* Lu₄S₅O in C2, (100) surface plane, slab thickness = 19.6 Å: PBEsol surface energy per unit area 0.69 J m-2
* RuTiO₄ in Cmmm, (010) surface plane, slab thickness = 13.3 Å: SevenNet-0 (machine-learned potential) surface energy per unit area 0.58 J m-2